Simulation summary

formula, symmetry, case, theory, remark, result
LuNiPb, P-62m, r2SCAN structure, r2SCAN + SOC, -, areal ballistic conductance for transport normal to the (0001) plane 0.504 ×10¹⁵ S/m²; areal ballistic conductance for transport normal to the (10-10) plane 0.162 ×10¹⁵ S/m²; areal ballistic conductance for transport normal to the (11-20) plane 0.159 ×10¹⁵ S/m²; areal ballistic conductance for transport normal to the (10-11) plane 0.443 ×10¹⁵ S/m²
RhGa3, Cmcm, "r2SCAN structure, axes a < c < b", DFT (r2SCAN), -, areal ballistic conductance for transport normal to the (111) plane 0.418 ×10¹⁵ S/m²
ScRu3C, Pm-3m, -, TASK, not checked against measurements, "areal ballistic conductance for transport normal to the (001) plane 0.648 ×10¹⁵ S/m²; areal ballistic conductance for transport normal to the (110) plane 0.585 ×10¹⁵ S/m²; areal ballistic conductance for transport normal to the (111) plane 0.592 ×10¹⁵ S/m²; ⟨G/A⟩ in the ballistic limit, averaged over all plane normals 0.606 ×10¹⁵ S/m²"
Ti6Ge5, Ibam, "r2SCAN structure, axes c < a < b", hybrid DFT (HSE06), -, areal ballistic conductance for transport normal to the (111) plane 0.357 ×10¹⁵ S/m²
Pd5Ga3, Pbam, "r2SCAN structure, axes c < a < b", hybrid DFT (HSE06), -, areal ballistic conductance for transport normal to the (001) plane 0.456 ×10¹⁵ S/m²; areal ballistic conductance for transport normal to the (100) plane 0.402 ×10¹⁵ S/m²; areal ballistic conductance for transport normal to the (010) plane 0.380 ×10¹⁵ S/m²; areal ballistic conductance for transport normal to the (110) plane 0.394 ×10¹⁵ S/m²; areal ballistic conductance for transport normal to the (101) plane 0.444 ×10¹⁵ S/m²; areal ballistic conductance for transport normal to the (011) plane 0.455 ×10¹⁵ S/m²
NiAs-type CuSn, P63/mmc, -, DFT (r2SCAN), not checked against measurements, "areal ballistic conductance for transport normal to the (0001) plane 0.805 ×10¹⁵ S/m²; areal ballistic conductance for transport normal to the (10-10) plane 0.841 ×10¹⁵ S/m²; areal ballistic conductance for transport normal to the (11-20) plane 0.843 ×10¹⁵ S/m²; areal ballistic conductance for transport normal to the (10-11) plane 0.813 ×10¹⁵ S/m²; ⟨G/A⟩ in the ballistic limit, averaged over all plane normals 0.814 ×10¹⁵ S/m²"
D022-TiGa3, -, r2SCAN structure, r2SCAN + SOC, -, areal ballistic conductance for transport normal to the (001) plane 0.495 ×10¹⁵ S/m²; areal ballistic conductance for transport normal to the (100) plane 0.547 ×10¹⁵ S/m²; areal ballistic conductance for transport normal to the (110) plane 0.498 ×10¹⁵ S/m²; areal ballistic conductance for transport normal to the (101) plane 0.548 ×10¹⁵ S/m²; areal ballistic conductance for transport normal to the (111) plane 0.504 ×10¹⁵ S/m²
SrAuIn, Pnma, "r2SCAN structure, axes b < a < c", DFT-PBEsol, -, areal ballistic conductance for transport normal to the (111) plane 0.313 ×10¹⁵ S/m²
LaNi2In, Pmma, "r2SCAN structure, axes b < a < c", DFT-PBEsol, -, areal ballistic conductance for transport normal to the (001) plane 0.368 ×10¹⁵ S/m²; areal ballistic conductance for transport normal to the (100) plane 0.453 ×10¹⁵ S/m²; areal ballistic conductance for transport normal to the (010) plane 0.435 ×10¹⁵ S/m²; areal ballistic conductance for transport normal to the (110) plane 0.448 ×10¹⁵ S/m²; areal ballistic conductance for transport normal to the (101) plane 0.408 ×10¹⁵ S/m²; areal ballistic conductance for transport normal to the (011) plane 0.442 ×10¹⁵ S/m²
LuRhGe, Pnma, "r2SCAN structure, axes b < a < c", DFT-PBEsol, -, areal ballistic conductance for transport normal to the (001) plane 0.268 ×10¹⁵ S/m²; areal ballistic conductance for transport normal to the (100) plane 0.267 ×10¹⁵ S/m²; areal ballistic conductance for transport normal to the (010) plane 0.373 ×10¹⁵ S/m²; areal ballistic conductance for transport normal to the (110) plane 0.348 ×10¹⁵ S/m²; areal ballistic conductance for transport normal to the (101) plane 0.288 ×10¹⁵ S/m²; areal ballistic conductance for transport normal to the (011) plane 0.371 ×10¹⁵ S/m²
La3Tl5, Cmcm, "r2SCAN structure, axes b < a < c", DFT-PBEsol, -, areal ballistic conductance for transport normal to the (001) plane 0.261 ×10¹⁵ S/m²; areal ballistic conductance for transport normal to the (100) plane 0.256 ×10¹⁵ S/m²; areal ballistic conductance for transport normal to the (010) plane 0.219 ×10¹⁵ S/m²; areal ballistic conductance for transport normal to the (110) plane 0.237 ×10¹⁵ S/m²; areal ballistic conductance for transport normal to the (101) plane 0.255 ×10¹⁵ S/m²; areal ballistic conductance for transport normal to the (011) plane 0.250 ×10¹⁵ S/m²
MoSi2-type Ti2Zn, -, r2SCAN structure, LAK, -, areal ballistic conductance for transport normal to the (001) plane 0.525 ×10¹⁵ S/m²; areal ballistic conductance for transport normal to the (100) plane 0.696 ×10¹⁵ S/m²; areal ballistic conductance for transport normal to the (110) plane 0.704 ×10¹⁵ S/m²; areal ballistic conductance for transport normal to the (101) plane 0.685 ×10¹⁵ S/m²; areal ballistic conductance for transport normal to the (111) plane 0.701 ×10¹⁵ S/m²
NaAuIn2, Cmcm, "r2SCAN structure, axes a < c < b", DFT (r2SCAN), -, areal ballistic conductance for transport normal to the (111) plane 0.435 ×10¹⁵ S/m²
Y3In5, Cmcm, "r2SCAN structure, axes b < a < c", r2SCAN + SOC, -, areal ballistic conductance for transport normal to the (001) plane 0.320 ×10¹⁵ S/m²; areal ballistic conductance for transport normal to the (100) plane 0.341 ×10¹⁵ S/m²; areal ballistic conductance for transport normal to the (010) plane 0.263 ×10¹⁵ S/m²; areal ballistic conductance for transport normal to the (110) plane 0.297 ×10¹⁵ S/m²; areal ballistic conductance for transport normal to the (101) plane 0.322 ×10¹⁵ S/m²; areal ballistic conductance for transport normal to the (011) plane 0.297 ×10¹⁵ S/m²
Rh2Si, Pnma, "r2SCAN structure, axes b < a < c", LAK, -, areal ballistic conductance for transport normal to the (111) plane 0.510 ×10¹⁵ S/m²
CaNiGa2, Cmcm, "r2SCAN structure, axes a < c < b", DFT (r2SCAN), -, areal ballistic conductance for transport normal to the (111) plane 0.613 ×10¹⁵ S/m²
ZrSi2-type HfGe2, -, "r2SCAN structure, axes c < a < b", r2SCAN + SOC, -, areal ballistic conductance for transport normal to the (001) plane 0.387 ×10¹⁵ S/m²; areal ballistic conductance for transport normal to the (100) plane 0.357 ×10¹⁵ S/m²; areal ballistic conductance for transport normal to the (010) plane 0.191 ×10¹⁵ S/m²; areal ballistic conductance for transport normal to the (110) plane 0.351 ×10¹⁵ S/m²; areal ballistic conductance for transport normal to the (101) plane 0.361 ×10¹⁵ S/m²; areal ballistic conductance for transport normal to the (011) plane 0.380 ×10¹⁵ S/m²
LiCu2Sn, P6_3/mmc, r2SCAN structure, DFT (r2SCAN), -, areal ballistic conductance for transport normal to the (0001) plane 0.597 ×10¹⁵ S/m²; areal ballistic conductance for transport normal to the (10-10) plane 0.538 ×10¹⁵ S/m²; areal ballistic conductance for transport normal to the (11-20) plane 0.538 ×10¹⁵ S/m²; areal ballistic conductance for transport normal to the (10-11) plane 0.557 ×10¹⁵ S/m²
FeB-type YPt, Pnma, "r2SCAN structure, axes b < c < a", hybrid DFT (HSE06), -, areal ballistic conductance for transport normal to the (001) plane 0.363 ×10¹⁵ S/m²; areal ballistic conductance for transport normal to the (100) plane 0.494 ×10¹⁵ S/m²; areal ballistic conductance for transport normal to the (010) plane 0.523 ×10¹⁵ S/m²; areal ballistic conductance for transport normal to the (110) plane 0.518 ×10¹⁵ S/m²; areal ballistic conductance for transport normal to the (101) plane 0.416 ×10¹⁵ S/m²; areal ballistic conductance for transport normal to the (011) plane 0.452 ×10¹⁵ S/m²
CaF2-type NiSi2, -, -, r2SCAN + SOC, not checked against measurements, "areal ballistic conductance for transport normal to the (001) plane 0.508 ×10¹⁵ S/m²; areal ballistic conductance for transport normal to the (110) plane 0.538 ×10¹⁵ S/m²; areal ballistic conductance for transport normal to the (111) plane 0.571 ×10¹⁵ S/m²; ⟨G/A⟩ in the ballistic limit, averaged over all plane normals 0.543 ×10¹⁵ S/m²"
Heusler Ni2HfAl, Fm-3m, r2SCAN structure, DFT-PBEsol, -, areal ballistic conductance for transport normal to the (001) plane 0.703 ×10¹⁵ S/m²; areal ballistic conductance for transport normal to the (110) plane 0.801 ×10¹⁵ S/m²; areal ballistic conductance for transport normal to the (111) plane 0.868 ×10¹⁵ S/m²
LaNi2Sn2, P4/nmm, r2SCAN structure, hybrid DFT (HSE06), -, areal ballistic conductance for transport normal to the (001) plane 0.456 ×10¹⁵ S/m²; areal ballistic conductance for transport normal to the (100) plane 0.579 ×10¹⁵ S/m²; areal ballistic conductance for transport normal to the (110) plane 0.597 ×10¹⁵ S/m²; areal ballistic conductance for transport normal to the (101) plane 0.584 ×10¹⁵ S/m²; areal ballistic conductance for transport normal to the (111) plane 0.592 ×10¹⁵ S/m²
Pd2In, Pnma, "r2SCAN structure, axes b < a < c", hybrid DFT (HSE06), -, areal ballistic conductance for transport normal to the (111) plane 0.589 ×10¹⁵ S/m²
Lu2Zn17, R-3m, r2SCAN structure, DFT-PBEsol, -, areal ballistic conductance for transport normal to the (0001) plane 0.407 ×10¹⁵ S/m²; areal ballistic conductance for transport normal to the (10-10) plane 0.395 ×10¹⁵ S/m²; areal ballistic conductance for transport normal to the (11-20) plane 0.391 ×10¹⁵ S/m²; areal ballistic conductance for transport normal to the (10-11) plane 0.403 ×10¹⁵ S/m²